HgZnS2 [Pna21] (-1% biaxial strain in the (001) plane) was studied in PET-MAD-S 1.6 (machine-learned potential), where its volume equals 22 Å³/atom.
GdCuO2 [P6_3/mmc] (-3% biaxial strain in the (0001) plane) was studied in GGA-PBEsol, where its volume equals 15 Å³/atom.
Within HSE, Ca2Os2Si2C [C2/m] is found to have a volume of 17 Å³/atom.
Within PET-MAD-S 1.6 (machine-learned potential), Y2CdCu [P4/mmm] is found to have an elastic constant C44 of 42.35 GPa, a Poisson's ratio (Hill average) of 0.263, a longitudinal speed of sound in a polycrystal of 4.170 km/s, a transverse speed of sound in a polycrystal of 2.364 km/s and an elastic Debye temperature of 273.4 K.
Within GGA-PBEsol, CaIrO3-type magnesium metasilicate (+2% uniaxial strain along [010], other dimensions held) is found to have a computed smallest direct gap of 4.686 eV. In the lab, unstrained MgSiO3 (enstatite, Pbca) shows a band gap of 8.8 eV (300 K, normal-incidence specular reflectance).
Within GGA-PBEsol, AuMnSb [P4/nmm] (remark: not the ground state) is found to have a net magnetic moment of 1.0 μB/atom.
Within rVV10, ZrTeS4 [C2/m] is found to have a bulk modulus of 36 GPa.
Within r²SCAN-L, Ti6In2N [Fm-3m] is found to have a volume of 16 Å³/atom.
Cu5Ag3 [Amm2] was studied in r²SCAN+rVV10+SOC, where its formation energy equals 0.1 eV/atom.
Within GGA-PBEsol, K2CaMgF6 [Fm-3m] is found to have a mean electron effective mass of 0.53 m_e.
Al6PAs3Sb2 [P3m1] was studied in PET-OMat-S (machine-learned potential), where its lowest optical phonon at the zone centre (negative if imaginary) equals 35.19 cm⁻¹, its mean lattice thermal conductivity at 300 K equals 22.96 W/(m K), its lattice thermal conductivity across the c axis at 300 K equals 27.32 W/(m K), its lattice thermal conductivity along the c axis at 300 K equals 14.23 W/(m K) and its mean lattice thermal conductivity at 300 K with a single isotope of each element equals 23.18 W/(m K).
TiNbAl [P6_3/mmc] was studied in GGA-PBEsol, where its bulk modulus equals 147 GPa.
Within r²SCAN, Sn2Ge2SSe3 [R3m] (+1.5% uniaxial strain along [11-20]) (remark: without LO-TO splitting) is found to have a highest zone-center phonon frequency of 237 cm-1.
CoAgCu3 [R3m] was studied in r²SCAN, where its density of states within about 0.2 eV of the Fermi level equals 0.400 states/eV per atom, its spin polarisation near the Fermi level equals -29.93 % and its largest spin moment on one atom equals 2.015 μB.
Within DFT-LDA, TaZr2 [P6/mmm] is found to have an elastic constant C13 of 74.47 GPa, an elastic constant C33 of 286.9 GPa, an elastic constant C44 of 20.07 GPa, a Poisson's ratio (Hill average) of 0.387, a longitudinal speed of sound in a polycrystal of 4.238 km/s and a transverse speed of sound in a polycrystal of 1.822 km/s.
Nb2Ni3RhAl6 [I4mm] (at 5 GPa) was studied in r²SCAN, where its volume equals 13 Å³/atom.
Within TPSSh, InAl2BP4 [R3m] is found to have a computed smallest direct gap of 0.960 eV.
Within r²SCAN, CsRbLi2Te2 [P4mm] is found to have a density of 3.936 g/cm³, a mean distance to the nearest neighbour of 3.171 Å, a lattice constant a of 5.011 Å, a lattice constant c of 8.188 Å and a mean distance from the Te site to its 4 nearest neighbours of 2.902 Å.
Within GGA-PBEsol, orthorhombic chromium monoboride (remark: without LO-TO splitting) is found to have a highest zone-center phonon frequency of 838 cm-1.
Ca2YS3 [P-3m1] (-3% uniaxial strain along [0001]) was studied in r²SCAN+D3(BJ), where its computed band gap equals 0.0 eV.
CsSnH [P21/m] was studied in GGA-PBEsol (remark: doubtful), where its mean electronic relative permittivity equals 8.007 and its long-wavelength refractive index (mean over directions) equals 2.830.
Ti3Ru2Ga [P4/mmm] was studied in HSE, where its formation energy equals -0.8 eV/atom.
Within GGA-PBEsol, Cs2GeCl5I [I4mm] is found to have a volume of 32 Å³/atom.
SrB2PtO6 [R-3] (+1% biaxial strain in the (11-20) plane) was studied in r²SCAN, where its volume equals 12 Å³/atom.
Within MACE-MPA-0 (machine-learned potential), HfZrSn2Te8 [I-4m2] is found to have a lowest optical phonon at the zone centre (negative if imaginary) of -26.04 cm⁻¹.
Within r²SCAN, Mg3ZnNi2In3 [P-62m] is found to have a density of states within about 0.2 eV of the Fermi level of 0.236 states/eV per atom.
Ca6Mg3Ag2Au [Cmmm] was studied in r²SCAN, where its bulk modulus equals 33 GPa.
Within MACE-MPA-0 (machine-learned potential), BaAuSiGe2 [I4mm] is found to have a bulk modulus of 61 GPa.
HfTi2GaB [P4/mmm] was studied in BEEF-vdW, where its density of states within about 0.2 eV of the Fermi level equals 0.649 states/eV per atom, its shear modulus (Hill average) equals 92.43 GPa, its Young's modulus (Hill average) equals 223.4 GPa, its elastic constant C11 equals 296.2 GPa, its elastic constant C12 equals 46.16 GPa and its elastic constant C13 equals 36.36 GPa.
Within r²SCAN+SOC, Ca2PtRh3 [R-3m] is found to have a density of states within about 0.2 eV of the Fermi level of 0.765 states/eV per atom.
Na2AlF5 [P4/mmm] was studied in MS0, where its computed band gap equals 6.7 eV.
Within PBEsol+SOC, Ti5Co [P4/mmm] is found to have a density of states within about 0.2 eV of the Fermi level of 1.291 states/eV per atom, a largest spin moment on one atom of 0.373 μB and a largest orbital moment on one atom, in size of 0.014 μB.